Computed values

Q: What does PBEsol give for KAlS2 (I-4m2) (remark: without LO-TO splitting)?
A: The highest-frequency Γ mode without LO–TO splitting is 493 1/cm.